When a Zn atom (with a share of the trapped electrons; neighbours O at 1.94, 1.98 and 2.46 Å; nearest metal Ga at 2.42 Å; 1.51 Å from the defect) at an O vacancy with one H 2.8 Å away (charge -1; as H on metal; the missing O was bonded to 1 Ga and 2 Zn; the metals nearest to the vacant site are Zn at 1.5 Å, Ga at 1.6 Å, Zn at 1.9 Å, Zn at 3.2 Å and Zn at 3.5 Å) in a-GaZnO (Ga:Zn = 1:5) is calculated with r2SCAN (remark: such values missed their lab check; a learned potential made the glass; metals trap two of the electrons, and in HSE06 such forms are almost never as stable as charge +1), the nuclear quadrupole coupling constant C_Q of ⁶⁷Zn is 24.1 MHz and the η (EFG) is 0.09.

We ran HSE06 on r²SCAN geometries on a Zn atom (bonded to 4 O; 1.73 Å from the defect) at an O vacancy (charge +2; the missing O was bonded to 1 In and 3 Zn; nearest metals Zn at 1.7 Å, Zn at 1.9 Å, Zn at 2.5 Å, In at 2.7 Å and Zn at 3.3 Å) in a-InZnO (In:Zn = 1:5) (remark: such values missed their lab check; a learned potential made the glass; includes a lasting rearrangement of the glass) and found that its nuclear quadrupole coupling constant C_Q of ⁶⁷Zn is 11.0 MHz.

We ran r2SCAN on a Zn atom (bonded to 4 O; to 5 O without the defect; 2.65 Å from the defect) at interstitial H (charge -1; as a hydroxyl; nearest metals Zn at 2.4 Å, Zn at 2.6 Å, Zn at 2.6 Å, Zn at 2.6 Å and Zn at 2.7 Å) in a-GaZnO (Ga:Zn = 1:2) (remark: such values missed their lab check; a learned potential made the glass; metals trap two of the electrons, and in HSE06 such forms are almost never as stable as charge +1; includes a lasting rearrangement of the glass) and found that its nuclear quadrupole coupling constant C_Q of ⁶⁷Zn is 24.2 MHz and its η (EFG) is 0.89.